How well do first-principles methods describe Sm2S3 (Pnma)?

Band gap: measured: 1.71 eV (orthorhombic) | calculated: LDA 0.00 eV; PBEsol 0.00 eV
Density: measured: 5.87 g/cm³ (type A); 5.84 g/cm³ (orthorhombic); 5.8 g/cm³ (α, x-ray); 5.69 g/cm³ (α, pycnometry) | calculated: HSE06+D3 6.06 g/cm³; LDA 6.272 g/cm³; PBEsol 6.061 g/cm³